Within HSE, the (010) surface plane of lutetium tungsten oxide LuWO4 (space group P2/c) (5.5 Å film) (remark: doubtful: it includes the strain energy of another functional's geometry) is found to have a surface energy σ of 0.78 J/m2.
Within GGA-PBEsol, the barium rhodium bismuth oxide BaRhBiO6 (space group P312) is found to have a cell volume per atom of 16.0 Å³ per atom.
Within HSE12, the (001) surface plane of monoclinic ZnAs2 (3.9 Å film) is found to have a calculated electronic band gap of 1.31 eV. When bulk ZnAs2 (P21/c) is measured, the band gap is 0.92 eV.
the lanthanum yttrium antimonide La2YSb2 (space group P4/mbm) was studied in r²SCAN, where its a equals 8.476 Å and its unit-cell edge length c equals 4.440 Å.